Relaxed structures from a DFT study of interstitial H in amorphous In-Sn-Zn oxide (In:Sn:Zn = 4:1:1)

They can include metastable forms and reference structures, such as a clean host or a free molecule. Learned potentials proposed many of the starting structures, and made any amorphous part.

A periodic cell (HIn40O90Sn10Zn10, charge +1), relaxed in r2SCAN:
151
Lattice="12.4698 0 0 0 12.4698 0 0 0 12.4698" pbc="T T T"
O 1.953 7.103 0.194
O 3.627 1.031 0.446
In 5.843 1.402 0.383
In 3.888 6.114 0.385
O 12.425 9.137 0.456
O 12.202 4.892 0.748
O 7.868 6.821 0.694
In 10.304 5.863 0.831
O 5.228 4.549 0.94
Zn 1.628 0.095 0.999
O 9.467 11.269 0.981
O 7.544 0.642 1.431
O 10.333 2.3 1.385
In 12.431 2.936 1.426
Sn 7.337 11.119 1.389
O 5.273 11.405 1.394
O 6.687 9.152 1.488
Sn 4.59 9.438 1.495
In 10.561 9.38 1.454
O 2.189 3.377 1.613
O 7.717 3.46 1.587
O 2.53 9.345 1.772
O 4.851 7.356 1.935
O 0.014 0.711 2.044
In 0.915 7.631 1.991
O 11.212 7.45 2.107
In 10.429 0.21 2.191
O 5.399 1.885 2.43
Sn 7.118 7.431 2.486
Zn 4.28 0.269 2.627
Sn 6.038 3.83 2.688
O 2.473 12.154 2.742
O 9.694 5.297 2.766
In 9.145 3.258 3.138
O 2.206 6.148 3.056
O 8.877 8.255 3.191
O 10.685 10.605 3.151
Sn 2.348 4.086 3.415
O 6.765 5.663 3.425
O 4.413 9.762 3.517
O 7.516 11.07 3.456
O 0.495 3.136 3.56
In 7.147 0.854 3.74
O 9.393 1.009 3.747
O 4.335 4.453 3.671
In 2.438 10.209 3.82
In 1.034 0.899 3.875
In 4.348 6.751 3.893
Sn 10.277 6.853 3.916
O 0.856 8.681 3.894
O 7.185 3.008 4.236
O 12.034 5.986 4.323
O 6.36 8.021 4.358
O 5.247 12.413 4.483
O 2.712 1.936 4.69
Zn 11.775 4.149 4.721
In 11.903 10.001 4.744
In 9.031 10.09 4.655
O 0.924 11.369 4.745
In 5.892 10.225 4.847
O 10.125 3.264 4.953
In 1.301 6.806 5.088
O 3.109 7.828 5.197
O 10.6 8.449 5.248
O 2.276 4.641 5.402
In 7.157 6.302 5.535
O 9.301 6.182 5.637
Zn 4.285 4.185 5.74
O 7.793 0.848 5.789
O 12.406 1.209 5.783
O 5.006 5.969 5.848
O 10.485 11.166 5.841
In 10.086 1.156 5.89
Sn 4.108 0.789 5.97
O 3.098 11.379 6.144
O 7.553 10.383 6.179
O 5.032 2.548 6.289
In 1.409 2.89 6.348
In 7.161 2.718 6.552
O 12.144 3.969 6.682
Zn 9.937 4.356 6.703
O 5.29 9.446 6.769
In 1.112 12.144 6.757
O 0.346 7.014 6.946
O 7.23 4.725 6.996
In 4.247 7.633 6.951
O 2.474 1.259 7.215
In 10.442 7.435 7.192
O 9.268 2.677 7.327
O 6.874 7.287 7.486
O 5.194 12.247 7.463
In 7.34 12.212 7.457
O 9.157 8.985 7.757
O 9.636 0.087 7.877
O 2.873 8.949 7.877
Sn 3.994 10.633 7.912
O 0.212 10.727 7.89
In 10.496 10.624 8.016
Sn 7.179 9.181 8.093
In 0.275 5.219 8.221
O 10.48 5.589 8.207
O 2.052 3.849 8.281
O 7.012 1.659 8.528
In 1.043 8.345 8.493
Sn 6.376 5.577 8.602
O 4.596 6.679 8.796
O 11.435 8.43 8.796
Zn 2.296 1.965 8.992
O 7.726 10.914 9.067
In 9.018 1.622 9.165
O 5.181 4.084 9.183
O 0.551 0.989 9.313
O 5.315 9.769 9.323
O 2.827 11.589 9.267
In 3.325 5.088 9.466
O 1.542 6.443 9.514
Zn 5.698 2.268 9.867
In 0.691 11.415 9.922
O 7.787 5.59 9.999
H 7.621 7.276 10.021
O 12.248 4.41 10.127
O 7.296 8.21 10.109
In 9.987 5.102 10.188
O 11.022 10.877 10.189
O 3.585 2.04 10.357
O 10.091 2.925 10.358
O 0.984 9.316 10.374
Zn 6.282 11.112 10.408
In 12.083 2.389 10.473
Zn 5.105 8.151 10.502
In 11.415 8.697 10.897
O 5.613 0.317 10.982
In 3.575 12.436 11.036
O 8.912 0.739 11.109
In 9.281 11.2 11.274
O 5.34 6.461 11.421
O 11.128 6.627 11.361
O 2.751 4.78 11.482
In 0.719 5.737 11.507
O 6.754 2.862 11.556
O 1.784 11.547 11.849
O 7.371 10.523 11.895
Zn 7.786 8.473 12.034
O 9.672 9.067 12.009
O 4.141 9.212 11.986
O 0.8 2.07 12.126
O 9.122 4.635 12.081
In 6.931 5.072 12.065
In 2.832 2.836 12.206
In 1.995 9.364 12.173
In 8.808 2.491 12.344

A periodic cell (HIn40O90Sn10Zn10, charge +1), relaxed in HSE06:
151
Lattice="12.4698 0 0 0 12.4698 0 0 0 12.4698" pbc="T T T"
O 1.956 7.089 0.2
O 3.627 1.044 0.433
In 5.847 1.401 0.384
In 3.904 6.126 0.364
O 12.443 9.129 0.463
O 12.197 4.872 0.724
O 7.851 6.833 0.697
In 10.327 5.854 0.833
O 5.271 4.596 0.938
Zn 1.611 0.103 0.987
O 9.471 11.281 1.009
O 10.33 2.299 1.385
In 12.424 2.936 1.438
Sn 7.323 11.106 1.407
O 5.265 11.378 1.409
O 7.507 0.615 1.465
O 6.681 9.147 1.498
Sn 4.586 9.426 1.507
In 10.596 9.387 1.454
O 2.189 3.407 1.601
O 7.73 3.442 1.597
O 2.53 9.35 1.758
O 4.835 7.356 1.942
In 0.916 7.649 1.98
O 12.467 0.711 2.064
O 11.207 7.452 2.112
In 10.419 0.221 2.209
O 5.384 1.911 2.405
Sn 7.114 7.425 2.488
Zn 4.279 0.277 2.625
Sn 6.045 3.838 2.674
O 2.463 12.162 2.724
O 9.721 5.289 2.759
In 9.135 3.264 3.146
O 2.171 6.171 3.061
O 8.856 8.222 3.235
O 10.678 10.585 3.153
Sn 2.333 4.142 3.382
O 6.787 5.658 3.419
O 0.519 3.141 3.548
O 4.386 9.758 3.527
O 7.513 11.052 3.465
O 4.326 4.473 3.633
In 7.138 0.853 3.746
O 9.386 1.012 3.757
In 2.415 10.228 3.769
In 1.036 0.893 3.876
In 4.352 6.761 3.9
Sn 10.271 6.842 3.922
O 0.859 8.691 3.883
O 7.171 2.999 4.223
O 12.019 5.984 4.348
O 6.33 8.006 4.344
O 5.243 12.412 4.485
O 2.711 1.866 4.721
Zn 11.794 4.136 4.731
In 11.896 9.995 4.739
In 9.025 10.069 4.658
O 0.922 11.355 4.737
In 5.878 10.215 4.844
O 10.128 3.27 4.944
In 1.28 6.82 5.085
O 3.099 7.779 5.212
O 10.622 8.425 5.251
O 2.28 4.607 5.37
In 7.149 6.302 5.533
O 9.287 6.187 5.639
Zn 4.291 4.176 5.697
O 7.781 0.857 5.79
O 12.396 1.197 5.763
O 5.014 5.967 5.833
O 10.474 11.125 5.838
In 10.074 1.185 5.887
Sn 4.096 0.776 5.977
O 7.542 10.358 6.17
O 3.087 11.386 6.175
O 5.025 2.534 6.279
In 1.429 2.876 6.335
In 7.141 2.714 6.563
O 12.169 3.946 6.686
Zn 9.926 4.367 6.7
In 1.111 12.145 6.735
O 5.277 9.443 6.766
In 4.246 7.631 6.945
O 7.205 4.723 6.993
O 0.376 6.992 6.962
O 2.454 1.254 7.23
In 10.455 7.444 7.199
O 9.249 2.686 7.316
In 7.325 12.21 7.436
O 6.878 7.293 7.486
O 5.19 12.235 7.451
O 9.171 8.99 7.772
O 9.639 0.102 7.856
O 2.874 8.942 7.886
Sn 3.991 10.627 7.917
O 0.189 10.786 7.902
In 10.491 10.644 8.012
Sn 7.188 9.181 8.08
In 0.287 5.2 8.218
O 10.493 5.597 8.205
O 2.067 3.859 8.273
O 7.021 1.648 8.531
In 1.067 8.305 8.52
Sn 6.376 5.58 8.597
O 4.593 6.646 8.759
O 11.465 8.426 8.792
Zn 2.275 1.974 8.997
O 7.708 10.916 9.025
In 9.023 1.621 9.153
O 5.2 4.091 9.203
O 5.32 9.77 9.317
O 2.84 11.574 9.283
O 0.545 1 9.379
In 3.338 5.07 9.466
O 1.548 6.423 9.524
Zn 5.714 2.275 9.879
In 0.695 11.415 9.915
O 7.788 5.602 9.987
H 7.619 7.288 10.016
O 12.256 4.409 10.127
O 7.305 8.219 10.108
In 9.994 5.114 10.183
O 11.01 10.873 10.192
O 10.087 2.942 10.332
O 3.569 2.045 10.363
O 0.979 9.317 10.379
Zn 6.309 11.116 10.405
In 12.068 2.402 10.5
Zn 5.112 8.169 10.504
In 11.415 8.699 10.884
O 5.603 0.306 11.001
In 3.569 12.456 11.031
O 8.954 0.762 11.114
In 9.318 11.233 11.326
O 5.337 6.465 11.399
O 11.136 6.631 11.359
O 2.765 4.776 11.479
In 0.73 5.732 11.504
O 6.763 2.861 11.577
O 1.788 11.545 11.842
O 7.406 10.542 11.908
Zn 7.819 8.484 12.032
O 9.704 9.084 12.029
O 4.135 9.186 12.009
O 0.783 2.078 12.149
O 9.124 4.657 12.074
In 6.936 5.097 12.05
In 2.811 2.834 12.204
In 2.002 9.368 12.165
In 8.814 2.521 12.341

A periodic cell (In40O90Sn10Zn10), relaxed in r2SCAN:
150
Lattice="12.4698 0 0 0 12.4698 0 0 0 12.4698" pbc="T T T"
O 1.959 7.105 0.188
O 3.606 1.02 0.419
In 5.843 1.35 0.382
In 3.906 6.117 0.363
O 12.422 9.14 0.442
O 7.844 6.829 0.63
O 12.249 4.873 0.749
In 10.358 5.836 0.835
O 5.234 4.539 0.935
Zn 1.686 0.097 0.997
O 9.489 11.244 0.956
O 7.57 0.621 1.42
O 10.351 2.277 1.392
In 12.449 2.912 1.42
In 10.537 9.349 1.432
Sn 7.353 11.092 1.369
O 5.284 11.425 1.365
O 6.656 9.173 1.546
Sn 4.596 9.447 1.493
O 2.205 3.334 1.62
O 7.733 3.438 1.593
O 2.531 9.35 1.779
O 4.844 7.352 1.915
O 0.035 0.695 2.034
In 0.935 7.638 1.986
O 11.237 7.437 2.098
In 10.44 0.189 2.183
O 5.41 1.87 2.418
Sn 7.13 7.433 2.439
Zn 4.311 0.241 2.651
Sn 6.047 3.819 2.676
O 9.714 5.29 2.766
O 2.496 12.15 2.756
O 2.212 6.135 3.05
In 9.155 3.252 3.141
O 8.901 8.25 3.138
O 10.69 10.59 3.134
Sn 2.363 4.063 3.416
O 6.779 5.666 3.39
O 7.538 11.083 3.443
O 4.43 9.804 3.507
O 0.494 3.138 3.556
In 7.169 0.853 3.747
O 9.412 1 3.748
O 4.347 4.441 3.665
In 1.045 0.896 3.87
In 4.356 6.742 3.865
Sn 10.285 6.855 3.91
O 0.856 8.68 3.892
In 2.454 10.199 3.851
O 7.191 3.015 4.234
O 12.04 5.992 4.329
O 6.382 8.018 4.329
O 5.272 12.424 4.483
In 9.041 10.106 4.649
O 2.719 1.962 4.667
Zn 11.779 4.155 4.723
In 11.907 10.002 4.734
O 0.924 11.37 4.744
In 5.927 10.2 4.842
O 10.13 3.266 4.96
In 1.323 6.805 5.079
O 3.124 7.86 5.154
O 10.589 8.457 5.242
O 2.283 4.653 5.394
In 7.156 6.286 5.517
O 9.312 6.182 5.629
Zn 4.297 4.208 5.75
O 7.797 0.885 5.806
O 12.42 1.221 5.777
O 4.996 5.991 5.804
O 10.502 11.178 5.831
In 10.082 1.175 5.898
Sn 4.124 0.81 5.954
O 3.101 11.407 6.114
O 7.58 10.402 6.166
O 5.037 2.57 6.288
In 1.417 2.906 6.343
In 7.158 2.757 6.597
O 12.152 3.975 6.683
Zn 9.929 4.378 6.709
O 5.302 9.481 6.769
In 1.123 12.16 6.758
O 0.37 7.014 6.934
In 4.275 7.665 6.918
O 7.22 4.769 7.027
O 2.487 1.282 7.197
In 10.444 7.444 7.195
O 9.274 2.7 7.345
O 6.879 7.317 7.404
In 7.333 12.201 7.447
O 5.191 12.281 7.446
O 2.857 8.982 7.801
O 9.178 9.004 7.778
O 9.644 0.105 7.871
O 0.209 10.744 7.881
Sn 3.993 10.662 7.891
In 10.503 10.646 8.004
In 0.292 5.23 8.218
O 10.498 5.602 8.21
Sn 7.205 9.143 8.2
O 2.081 3.876 8.271
O 7.008 1.66 8.536
In 1.07 8.344 8.483
Sn 6.461 5.721 8.69
O 4.607 6.742 8.772
O 11.467 8.418 8.791
Zn 2.315 1.993 8.977
O 7.74 10.934 9.085
In 9.007 1.626 9.174
O 5.233 4.166 9.168
O 2.793 11.638 9.218
O 0.568 1.003 9.292
O 5.232 9.869 9.334
In 3.379 5.122 9.46
O 1.565 6.451 9.511
Zn 5.718 2.351 9.863
In 0.693 11.423 9.913
O 7.841 5.313 10.025
O 7.116 8.121 9.984
O 12.259 4.408 10.115
In 9.991 5.08 10.196
O 11.03 10.88 10.178
O 3.614 2.068 10.336
O 10.108 2.903 10.368
O 1.007 9.323 10.361
Zn 6.275 11.095 10.433
In 12.096 2.387 10.463
Zn 5.148 8.163 10.492
In 11.442 8.69 10.885
O 5.612 0.308 10.985
In 3.579 12.45 10.989
O 8.914 0.722 11.109
In 9.265 11.175 11.243
O 5.322 6.393 11.366
O 11.157 6.616 11.363
O 2.754 4.78 11.471
In 0.739 5.731 11.496
O 6.755 2.831 11.579
Zn 7.846 8.316 11.748
O 1.802 11.544 11.835
O 7.381 10.466 11.887
In 6.947 5.044 12.04
O 9.673 9.034 11.956
O 4.145 9.176 11.995
O 0.818 2.071 12.109
O 9.177 4.603 12.127
In 2.85 2.842 12.197
In 2.007 9.364 12.169
In 8.813 2.468 12.356

A periodic cell (HIn40O90Sn10Zn10, charge -1), relaxed in r2SCAN:
151
Lattice="12.4698 0 0 0 12.4698 0 0 0 12.4698" pbc="T T T"
O 12.28 9.491 0.245
In 3.922 6.261 0.346
O 3.593 0.978 0.372
In 5.806 1.341 0.352
O 1.854 7.108 0.393
O 7.891 6.819 0.615
In 10.247 5.92 0.823
O 5.243 4.639 0.985
O 12.318 5.073 1.039
O 9.512 11.331 0.973
Zn 1.822 12.433 1.034
O 5.289 11.46 1.343
O 7.557 0.675 1.431
O 10.398 2.353 1.369
In 10.574 9.449 1.375
Sn 7.369 11.136 1.353
In 0.035 2.977 1.467
O 6.655 9.22 1.517
Sn 4.603 9.488 1.499
O 2.257 3.31 1.645
O 7.765 3.491 1.569
O 2.609 9.708 1.709
O 0.105 0.714 2.012
O 4.869 7.384 1.982
In 10.52 0.247 2.148
O 11.128 7.534 2.069
In 0.679 6.858 2.158
O 5.397 1.909 2.396
Sn 7.107 7.474 2.401
Zn 4.334 0.257 2.667
Sn 6.087 3.845 2.661
O 9.721 5.327 2.771
O 2.524 12.198 2.838
In 9.197 3.269 3.098
O 10.72 10.601 3.129
O 2.323 5.97 3.175
O 8.833 8.274 3.215
O 6.812 5.708 3.392
O 7.532 11.103 3.425
Sn 2.522 3.872 3.507
O 4.444 9.826 3.541
O 0.555 3.128 3.597
In 7.186 0.866 3.686
O 9.451 1.005 3.709
O 4.457 4.411 3.76
O 0.896 8.585 3.827
In 2.435 10.149 3.795
In 1.048 0.875 3.899
In 4.409 6.705 3.909
Sn 10.25 6.906 3.901
O 12.13 6.075 4.117
O 7.253 3.015 4.194
O 6.348 8.034 4.373
O 5.302 12.43 4.491
O 2.772 1.978 4.595
Zn 11.824 4.243 4.623
In 9.065 10.15 4.581
In 11.955 9.946 4.69
O 0.953 11.327 4.779
O 10.223 3.281 4.872
In 5.929 10.205 4.862
In 1.408 6.788 5.123
O 3.184 7.885 5.173
O 10.621 8.455 5.25
O 2.359 4.602 5.479
In 7.193 6.302 5.505
O 9.356 6.177 5.61
O 7.807 0.838 5.736
In 10.112 1.145 5.829
O 12.447 1.203 5.805
O 10.516 11.21 5.769
Sn 4.135 0.825 5.943
Zn 4.348 4.233 5.871
O 5.023 6.026 5.88
O 7.595 10.34 6.125
O 3.155 11.414 6.13
O 5.088 2.554 6.241
In 1.356 2.941 6.387
In 7.205 2.735 6.5
O 12.152 4.121 6.593
Zn 10.011 4.356 6.649
In 1.182 12.124 6.813
O 0.41 7.025 6.919
O 7.186 4.728 6.952
In 4.279 7.72 6.959
O 2.482 1.351 7.123
O 5.4 9.512 7.116
O 9.307 2.677 7.21
In 10.488 7.446 7.2
O 7.027 7.245 7.437
In 7.302 12.244 7.413
O 5.171 12.337 7.479
O 9.582 0.124 7.833
O 2.868 9.046 7.805
O 9.283 9.046 7.789
O 0.174 10.688 7.852
In 10.516 10.739 7.933
Sn 3.931 10.766 8.002
O 10.491 5.586 8.146
Sn 7.309 9.127 8.061
In 0.25 5.274 8.263
O 1.925 3.827 8.359
O 7.04 1.705 8.483
In 1.099 8.362 8.514
Sn 6.357 5.605 8.6
O 4.587 6.702 8.752
O 11.528 8.232 8.857
Zn 2.185 1.864 8.988
O 5.099 4.063 9.038
O 7.587 10.928 8.97
O 2.519 11.9 8.991
In 9.028 1.704 9.107
O 0.366 1.035 9.302
In 3.315 5.07 9.476
O 1.609 6.462 9.52
Zn 5.695 2.303 9.84
O 6.871 8.471 9.947
O 4.567 10.422 9.904
O 7.658 5.173 9.977
In 0.62 11.439 9.954
O 10.979 10.874 10.09
O 10.021 3.111 10.2
O 12.186 4.547 10.18
In 9.864 5.322 10.161
O 3.503 2.034 10.319
H 9.199 7.134 10.272
In 11.975 2.51 10.427
O 1.05 9.348 10.36
Zn 6.282 11.139 10.402
Zn 5.08 8.218 10.58
O 5.627 0.458 10.892
In 11.398 8.727 10.873
In 3.615 12.343 10.873
O 9.171 0.829 11.076
O 5.333 6.354 11.314
In 9.307 11.247 11.275
Zn 8.136 7.954 11.353
O 2.755 4.82 11.53
In 0.754 5.77 11.543
O 6.748 2.847 11.59
O 11.296 6.707 11.559
O 1.837 11.556 11.787
O 9.601 9.126 11.942
O 7.392 10.77 11.871
In 6.896 5.022 12.032
O 0.714 2.31 12.066
O 9.178 4.644 12.087
O 4.031 8.771 12.135
In 2.802 2.811 12.173
In 8.821 2.531 12.314
In 1.875 9.304 12.281

A periodic cell (HIn40O90Sn10Zn10, charge -1), relaxed in HSE06:
151
Lattice="12.4698 0 0 0 12.4698 0 0 0 12.4698" pbc="T T T"
O 12.29 9.503 0.23
O 3.598 0.978 0.376
In 5.822 1.374 0.358
In 3.912 6.23 0.364
O 1.864 7.096 0.402
O 7.862 6.823 0.61
In 10.278 5.921 0.819
O 5.277 4.662 0.986
O 12.323 5.072 1.035
O 9.516 11.338 0.999
Zn 1.811 12.427 1.023
O 10.394 2.358 1.375
In 10.607 9.455 1.37
Sn 7.347 11.124 1.36
O 5.279 11.428 1.364
O 7.518 0.649 1.469
In 0.027 2.981 1.479
O 6.641 9.21 1.529
Sn 4.589 9.479 1.52
O 2.252 3.319 1.644
O 7.78 3.476 1.577
O 2.6 9.71 1.703
O 0.086 0.714 2.03
O 4.846 7.378 1.988
O 11.137 7.536 2.074
In 10.512 0.256 2.161
In 0.677 6.831 2.157
O 5.381 1.944 2.367
Sn 7.101 7.465 2.403
Zn 4.325 0.279 2.639
Sn 6.1 3.852 2.655
O 9.747 5.326 2.757
O 2.511 12.202 2.827
In 9.193 3.277 3.101
O 10.712 10.573 3.132
O 2.302 5.958 3.188
O 8.821 8.241 3.239
O 6.833 5.703 3.388
O 7.533 11.083 3.424
Sn 2.525 3.863 3.504
O 0.562 3.127 3.588
O 4.409 9.804 3.562
In 7.185 0.86 3.688
O 9.455 1.001 3.721
O 4.455 4.419 3.73
O 0.903 8.596 3.848
In 2.407 10.173 3.76
In 1.049 0.878 3.896
In 4.399 6.708 3.916
Sn 10.246 6.897 3.902
O 12.123 6.078 4.124
O 7.247 2.999 4.181
O 6.334 8.023 4.355
O 5.296 12.436 4.471
O 2.781 1.962 4.572
Zn 11.835 4.236 4.626
In 9.061 10.129 4.581
In 11.946 9.94 4.689
In 5.93 10.196 4.828
O 0.941 11.327 4.768
O 10.223 3.287 4.861
In 1.391 6.797 5.123
O 3.178 7.831 5.205
O 10.639 8.428 5.253
O 2.366 4.567 5.465
In 7.188 6.305 5.505
O 9.341 6.178 5.603
O 7.803 0.837 5.732
In 10.106 1.154 5.824
O 12.447 1.203 5.79
Zn 4.362 4.226 5.833
O 10.504 11.17 5.768
Sn 4.133 0.817 5.929
O 5.041 6.022 5.86
O 7.572 10.32 6.099
O 3.146 11.425 6.143
O 5.09 2.54 6.23
In 1.36 2.942 6.388
In 7.199 2.722 6.503
O 12.16 4.112 6.599
Zn 10.014 4.356 6.648
In 1.183 12.127 6.79
O 7.17 4.713 6.948
O 0.442 7.004 6.94
In 4.282 7.712 6.966
O 2.475 1.354 7.101
O 5.395 9.498 7.142
O 9.303 2.672 7.198
In 10.489 7.458 7.208
O 7.018 7.236 7.444
In 7.294 12.23 7.386
O 5.171 12.327 7.447
O 9.59 0.121 7.815
O 2.88 9.044 7.833
O 9.268 9.047 7.782
O 0.157 10.749 7.86
In 10.511 10.735 7.938
Sn 3.93 10.773 8.006
O 10.502 5.602 8.143
Sn 7.295 9.117 8.062
In 0.258 5.262 8.264
O 1.926 3.825 8.36
O 7.062 1.684 8.478
In 1.123 8.33 8.537
Sn 6.346 5.582 8.584
O 4.571 6.622 8.699
O 11.542 8.283 8.833
O 7.564 10.925 8.932
Zn 2.177 1.835 8.978
O 2.52 11.912 8.985
In 9.045 1.686 9.094
O 5.116 4.042 9.081
O 0.352 1.048 9.34
In 3.319 5.035 9.486
O 1.611 6.443 9.532
Zn 5.733 2.297 9.852
O 4.576 10.498 9.906
In 0.624 11.442 9.939
O 7.642 5.231 9.982
O 6.876 8.487 9.956
In 9.856 5.328 10.149
O 10.973 10.885 10.098
O 10.017 3.116 10.173
O 12.182 4.555 10.181
O 3.462 2.018 10.337
H 9.25 7.145 10.26
In 11.968 2.528 10.434
O 1.051 9.348 10.358
Zn 6.31 11.184 10.4
Zn 5.122 8.238 10.658
O 5.63 0.493 10.917
In 11.402 8.738 10.863
In 3.621 12.35 10.874
O 9.185 0.852 11.085
O 5.292 6.364 11.324
In 9.342 11.277 11.323
Zn 8.161 7.966 11.355
O 2.749 4.799 11.534
In 0.762 5.774 11.536
O 6.776 2.87 11.605
O 11.327 6.729 11.57
O 1.839 11.56 11.771
O 7.418 10.801 11.879
In 6.886 5.051 12.02
O 9.624 9.14 11.954
O 0.681 2.324 12.083
O 9.196 4.67 12.077
O 4.029 8.824 12.147
In 2.767 2.788 12.175
In 8.84 2.57 12.303
In 1.877 9.31 12.276

A periodic cell (HIn40O90Sn10Zn10, charge +1), relaxed in r2SCAN:
151
Lattice="12.4698 0 0 0 12.4698 0 0 0 12.4698" pbc="T T T"
O 12.238 9.44 0.216
In 3.934 6.291 0.346
O 3.607 1.032 0.396
In 5.819 1.457 0.365
O 1.796 7.108 0.373
O 7.889 6.838 0.672
In 10.217 5.962 0.809
Zn 1.766 0.021 0.999
O 5.22 4.623 0.997
O 12.284 5.104 0.97
O 9.482 11.308 0.952
Sn 7.343 11.145 1.344
O 5.271 11.394 1.306
O 7.543 0.678 1.384
O 10.383 2.325 1.376
In 0.018 3.003 1.449
O 6.692 9.157 1.439
In 10.547 9.438 1.365
Sn 4.614 9.429 1.476
O 2.235 3.402 1.63
O 7.721 3.522 1.551
O 2.637 9.659 1.661
O 0.087 0.721 1.995
O 4.881 7.358 2.004
O 11.109 7.531 2.057
In 10.513 0.216 2.163
In 0.668 6.854 2.161
O 5.404 1.904 2.419
Sn 7.103 7.455 2.48
Zn 4.319 0.251 2.604
Sn 6.056 3.853 2.704
O 9.707 5.327 2.76
O 2.511 12.187 2.786
In 9.174 3.275 3.094
O 10.706 10.598 3.114
O 2.321 6.001 3.191
O 8.825 8.274 3.247
O 6.821 5.687 3.446
O 7.51 11.089 3.398
Sn 2.504 3.895 3.509
O 4.436 9.768 3.526
O 0.536 3.137 3.573
In 7.174 0.862 3.702
O 9.428 0.991 3.704
In 2.429 10.169 3.736
O 4.438 4.435 3.791
O 0.912 8.585 3.804
In 1.045 0.882 3.869
Sn 10.242 6.891 3.908
In 4.39 6.727 3.965
O 12.122 6.063 4.106
O 7.248 3.011 4.197
O 6.325 8.015 4.407
O 5.279 12.412 4.46
O 2.766 1.981 4.567
Zn 11.799 4.228 4.624
In 9.055 10.146 4.59
In 11.957 9.932 4.664
O 0.95 11.331 4.741
O 10.191 3.278 4.881
In 5.909 10.211 4.854
In 1.393 6.788 5.125
O 10.63 8.438 5.246
O 3.176 7.867 5.271
O 2.332 4.599 5.481
O 9.354 6.167 5.632
In 7.187 6.264 5.555
O 7.805 0.847 5.744
In 10.105 1.143 5.827
O 12.432 1.206 5.777
O 10.535 11.162 5.776
Sn 4.135 0.826 5.915
Zn 4.315 4.224 5.89
O 5.028 6.003 5.949
O 7.57 10.347 6.107
O 3.147 11.396 6.136
O 5.084 2.555 6.253
In 1.337 2.93 6.374
In 7.201 2.724 6.542
O 12.132 4.112 6.598
Zn 9.993 4.345 6.674
In 1.157 12.13 6.764
O 0.393 7.029 6.921
O 7.267 4.717 7.035
In 4.303 7.698 7.031
O 2.476 1.338 7.091
In 10.466 7.431 7.185
O 5.415 9.504 7.205
O 9.338 2.647 7.254
In 7.325 12.189 7.391
O 5.19 12.338 7.448
O 6.987 7.239 7.481
O 9.573 0.046 7.82
O 9.22 9.005 7.816
O 0.227 10.68 7.85
In 10.546 10.662 7.933
O 2.953 9.024 7.997
Sn 3.934 10.81 7.994
In 0.267 5.262 8.242
O 10.496 5.593 8.196
Sn 7.272 9.09 8.168
O 1.961 3.827 8.339
O 7.048 1.669 8.493
In 1.082 8.381 8.476
Sn 6.455 5.628 8.686
O 11.49 8.352 8.787
O 4.613 6.769 8.906
Zn 2.249 1.832 8.96
O 7.579 10.898 9.015
O 2.576 11.947 9.033
In 9.047 1.615 9.106
O 5.181 4.118 9.086
O 0.408 1.007 9.259
In 3.325 5.065 9.445
O 1.573 6.464 9.509
Zn 5.727 2.317 9.832
O 4.606 10.503 9.923
In 0.656 11.426 9.936
O 7.848 5.464 10.062
O 6.737 8.359 10.072
O 11.001 10.874 10.093
O 12.215 4.489 10.169
In 9.973 5.125 10.18
O 3.524 2.103 10.325
O 10.075 2.944 10.289
Zn 4.761 8.571 10.272
In 12.071 2.451 10.428
O 1.049 9.327 10.352
Zn 6.328 11.3 10.422
In 11.382 8.725 10.836
O 5.621 0.517 10.939
In 3.606 12.412 10.921
H 5.987 6.934 10.988
O 8.976 0.723 11.052
In 9.31 11.191 11.256
O 5.517 6.171 11.368
O 11.125 6.656 11.387
O 2.813 4.898 11.514
In 0.727 5.791 11.509
O 6.819 2.87 11.554
Zn 7.707 8.458 11.812
O 1.846 11.544 11.793
O 9.568 9.059 11.903
O 7.371 10.597 11.863
O 0.773 2.283 12.091
O 9.248 4.569 12.12
O 4.047 8.567 12.099
In 2.844 2.885 12.192
In 7.07 4.936 12.2
In 8.862 2.428 12.312
In 1.837 9.281 12.277
